formula; symmetry; method; remark; energy relative to the composition-weighted average of BeS and CuS in their F4̄3m forms [meV/atom]
BeCuS₂; P4̄m2, No. 115; DFT (PBEsol); doubtful: the cell and its end members may not have kept one structure; 50.76